Calculated properties

compound & space group & case & measured & theory & remark & result \\
\hline
SnSi$_5$ & P$\bar{6}$m2, no. 187 & in the GeSi$_5$ lattice & - & r²SCAN & - & N(E) within ~0.4 eV of E$_F$ 0.093 states/eV per atom \\
Mn$_3$NiN & P$\bar{4}$m2, no. 115 & - & - & rSCAN & - & N(E) within ~0.4 eV of E$_F$ 0.499 states/eV per atom; maximum local spin moment 3.247 Bohr magnetons \\
Ti$_2$TaVO$_8$ & Cmm2, no. 35 & - & - & GGA-PBEsol & - & N(E) within ~0.4 eV of E$_F$ 0.369 states/eV per atom; spin polarization around the Fermi energy 81.66 %; maximum local spin moment 1.229 Bohr magnetons \\
Nb$_3$VO$_8$ & Cmmm, no. 65 & - & - & r²SCAN & not the ground state & N(E) within ~0.4 eV of E$_F$ 0.286 states/eV per atom; spin polarization around the Fermi energy 59.35 % \\
Mo3Ti4N7 & C2/m & on the lattice of Zr3Ti4N7 & - & GGA-PBEsol & - & N(E) within ~0.4 eV of E$_F$ 0.441 states/eV per atom \\
W4Se3Te5 & Pm & +1.5% biaxial strain in the (001) plane & - & DFT-LDA & - & N(E) within ~0.4 eV of E$_F$ 0.285 states/eV per atom \\
CuZnO$_2$ & F$\bar{4}$3m, no. 216 & - & - & revPBE & - & N(E) within ~0.4 eV of E$_F$ 0.724 states/eV per atom; energy difference ΔE with respect to the P$\bar{4}$m2 ordered configuration -14.55 meV/atom \\
VSnTe$_4$ & P2/m, no. 10 & - & - & optB86b-vdW & - & N(E) within ~0.4 eV of E$_F$ 0.671 states/eV per atom; maximum local spin moment 1.014 Bohr magnetons \\
TiMo$_2$Ni$_9$ & R3m, no. 160 & +1% strain along [0001], no Poisson relaxation & - & DFT-LDA & - & N(E) within ~0.4 eV of E$_F$ 0.864 states/eV per atom \\
Be$_2$Cr & P6$_3$/mmc, no. 194 & -2.4% (10$\bar{1}$0) biaxial strain, out-of-plane dimension fixed & - & RPBE & doubtful & N(E) within ~0.4 eV of E$_F$ 0.362 states/eV per atom \\
Ta3CN2 & Amm2 & +0.75% uniaxial strain along [010] & - & GGA-PBE & - & N(E) within ~0.4 eV of E$_F$ 0.227 states/eV per atom; energy difference ΔE with respect to the unstrained lattice 0.820 meV/atom; uniaxial tensile stress (negative in compression) 3.023 GPa \\
NbW2Mo3S6Se6 & P-62m & +3% uniaxial strain along [0001], other dimensions held & - & rev-vdW-DF2 & doubtful & N(E) within ~0.4 eV of E$_F$ 0.206 states/eV per atom \\
Nb$_2$ZrMoO$_8$ & Pmm2, no. 25 & uniaxial [010] strain of -3% & - & GGA-PBE & - & N(E) within ~0.4 eV of E$_F$ 0.822 states/eV per atom \\
Ti$_3$VS$_5$Se$_3$ & P3m1, no. 156 & - & - & PBE+D3(BJ) & - & N(E) within ~0.4 eV of E$_F$ 0.423 states/eV per atom; spin polarization around the Fermi energy -5.10 %; maximum local spin moment 0.799 Bohr magnetons \\
TiNi$_4$As$_2$ & P4$_2$/mnm, no. 136 & +3% strain along [110], no Poisson relaxation & - & GGA-PBEsol & - & N(E) within ~0.4 eV of E$_F$ 0.840 states/eV per atom; energy difference ΔE with respect to the unstrained lattice 8.473 meV/atom; uniaxial tensile stress (negative in compression) 7.127 GPa \\
NbW3S8 & Pmm2 & on the lattice of NbW3Se8 & - & DFT-LDA & doubtful & N(E) within ~0.4 eV of E$_F$ 0.223 states/eV per atom \\
beta-Ag$_2$Te & - & +1.6% (010) biaxial strain, out-of-plane dimension fixed & - & GGA-PBE & doubtful & N(E) within ~0.4 eV of E$_F$ 0.081 states/eV per atom \\
C14 Laves phase NbFe$_2$ & - & under biaxial strain of +1% in the (0001) plane & - & WC & - & N(E) within ~0.4 eV of E$_F$ 1.402 states/eV per atom; spin polarization around the Fermi energy -5.41 %; maximum local spin moment 1.355 Bohr magnetons \\
Bi$_2$Se & P$\bar{3}$m1, no. 164 & - & - & PBE+D3 & - & N(E) within ~0.4 eV of E$_F$ 0.421 states/eV per atom \\
HfTi$_2$C$_3$ & C2/m, no. 12 & uniaxial [100] strain of +1% & - & GGA-PBE & doubtful: the k-mesh, or the interpolation on it, may be too coarse & N(E) within ~0.4 eV of E$_F$ 0.164 states/eV per atom \\
NbTi$_2$W$_3$N$_6$ & P3m1, no. 156 & 10 GPa & - & GGA-PBE & - & N(E) within ~0.4 eV of E$_F$ 0.395 states/eV per atom \\
FeGe$_2$ & Fmmm, no. 69 & under biaxial strain of +2% in the (110) plane & unstrained FeGe2 (I4/mcm): ordered moment 1 μB (for Fe, 4.2 K, approximate) & rSCAN & doubtful: the run may have ended in a false, metastable or unconverged electronic or spin state & N(E) within ~0.4 eV of E$_F$ 0.336 states/eV per atom; maximum local spin moment 1.960 Bohr magnetons \\
W3VO8 & C2/m & - & - & WC & - & N(E) within ~0.4 eV of E$_F$ 0.436 states/eV per atom \\
MoCoAl$_{10}$ & R$\bar{3}$, no. 148 & - & - & LAK & - & N(E) within ~0.4 eV of E$_F$ 0.428 states/eV per atom \\
V$_2$Hf$_2$S$_7$Se & P3m1, no. 156 & - & - & GGA-PBEsol & - & N(E) within ~0.4 eV of E$_F$ 0.390 states/eV per atom; spin polarization around the Fermi energy 67.51 %; maximum local spin moment 1.391 Bohr magnetons \\
CoNi3Si8 & Pm-3m & +1% biaxial strain in the (001) plane & - & r²SCAN & doubtful & N(E) within ~0.4 eV of E$_F$ 0.144 states/eV per atom \\
Ti$_3$W$_2$Al$_{11}$ & P4mm, no. 99 & - & - & DFT-LDA & - & N(E) within ~0.4 eV of E$_F$ 0.418 states/eV per atom \\
YBCO (YBa2Cu3O7) & - & - & - & LDA+U & doubtful & N(E) within ~0.4 eV of E$_F$ 0.280 states/eV per atom \\
Ni$_6$Al$_7$In$_2$ & R3, no. 146 & - & - & GGA-PBE & - & N(E) within ~0.4 eV of E$_F$ 0.300 states/eV per atom \\
Zr$_4$Ta$_4$SiCN$_4$ & C222, no. 21 & - & - & GGA-PBEsol & - & N(E) within ~0.4 eV of E$_F$ 0.439 states/eV per atom \\
VB2 & P63/mmc & - & VB2 (P6/mmm): Young's modulus 510 GPa & r2SCAN+rVV10 & - & N(E) within ~0.4 eV of E$_F$ 0.206 states/eV per atom; G$_H$ 245.5 GPa; E$_{VRH}$ 568.8 GPa; elastic stiffness constant C$_{11}$ 585.6 GPa; elastic stiffness constant C$_{12}$ 105.5 GPa; elastic stiffness constant C$_{13}$ 122.5 GPa \\
CdO & P3$_2$21, no. 154 & in the HgO lattice & - & vdW-DF-C09 & doubtful & N(E) within ~0.4 eV of E$_F$ 0.060 states/eV per atom \\